DFT results

* grain boundary diffusion of Sb along the Σ5 (310)[001] symmetric tilt grain boundary in fcc Cu: DFT (r2SCAN) (remark: this method missed its lab check) activation energy for migration of the Sb–vacancy pair on Cu sites along [001] 1.15 eV, diffusion barrier of the Sb interstitial or interstitialcy along [001] 1.07 eV, diffusion barrier of the Sb interstitial or interstitialcy along [1-30] 1.17 eV
* slab model of the antipolar orthorhombic Pbca ZrO2 (100) surface (free-standing, 6 cation layers), 2 O replaced with 2 NH per face per 27 Å² surface unit cell, indices based on a 10.1 × 5.3 × 5.1 Å unit cell: r2SCAN+rVV10 (remark: not checked against measurements) average bond distance in metal layer 1 counting inward from the surface (mean of top and bottom) 2.111 angstrom, average bond distance in metal layer 2 counting inward from the surface (mean of top and bottom) 2.157 angstrom, average bond distance in metal layer 3 counting inward from the surface (mean of top and bottom) 2.152 angstrom
* freestanding Al2O3 thin film with (010) surfaces and 9 cation layers derived from the bulk θ structure (C2/m), orientation given in the axes of a 11.8 × 2.9 × 5.6 Å cell, both faces clean: r2SCAN+rVV10 (remark: not checked against measurements) average bond distance in metal layer 1 counting inward from the surface (mean of top and bottom) 1.763 angstrom, average bond distance in metal layer 2 counting inward from the surface (mean of top and bottom) 1.810 angstrom, average bond distance in metal layer 3 counting inward from the surface (mean of top and bottom) 1.848 angstrom, average bond distance in metal layer 4 counting inward from the surface (mean of top and bottom) 1.850 angstrom, average bond distance in metal layer 5 counting inward from the surface (mean of top and bottom) 1.850 angstrom
* loss of one H atom from adsorbed CNH2 to the Al/Ni-terminated NiAl(110) surface, leaving CNH* and H*: harmonic transition-state theory on optB88-vdW//rev-vdW-DF2 (remark: the same calculation in rev-vdW-DF2 missed its lab check on barriers) log10(kf/s⁻¹) at 200 °C 0.7, log10(kf/s⁻¹) at 300 °C 2.7, log10(kf/s⁻¹) at 400 °C 4.2, log10(k_rev/s⁻¹) at 300 °C, per site at unit coverages 0.9
* α-cristobalite SiO2(101) surface with 2.4 OSi(CH3)3 and 2.4 OH groups per nm², surface Si atom (bonded to O and 2 C, and to O of the adsorbate; 1.3 Å below the adsorbate-free surface's top heavy atom) beside reacted H2O2 (split into CH4O (with CH3 from the slab, with no bond to the surface) and OH (on Si)), adsorbate coverage of 0.61 per nm²: r2SCAN+rVV10 (remark: one of several forms of this termination; other products may be lower) Si–O bond length 1.67 angstrom, minimum Si–C bond length 1.85 angstrom, longest Si-C bond distance 1.86 angstrom, Si(surface)-O(adsorbate) bond distance 1.62 angstrom
* GaN, layered hexagonal, buckling suppressed by constraint, cation-site dopants Mg (33.3%) and Nb (16.7%), stress-free, Ga24Mg16Nb8N48 SQS supercell, one configuration: HSE06 on r2SCAN+rVV10 geometries (remark: not checked against measurements) highest occupied level relative to that of the wurtzite phase, aligned at the anions -0.29 eV, CBM offset from the wurtzite phase with alignment at the anions -0.43 eV
* Sn interstitial in a-Ta75Si25, inserted into the largest voids, then relaxed, average over sites: DFT (r2SCAN) (remark: not checked against measurements; a learned potential made the glass) E_sol (ref. bulk Sn) 2.09 eV
* Ga1 In1 O4 Zn1 (P2/m, #10), complex of a magnesium atom occupying a zinc lattice site and a native oxygen interstitial, Ga and Zn ordered in rows, charge +1, spin 1/2, about Cs symmetry, nucleus: In with 6 O at 2.08 to 2.24 Å, 2.23 Å from the atom with the most spin, mean of 2 alike: hybrid DFT (HSE06) (remark: the isotropic part lacks core polarization) ¹¹⁵In isotropic hyperfine constant -25.9 MHz, axial component of the ¹¹⁵In hyperfine tensor, (A∥ − a_iso)/2 -0.75 MHz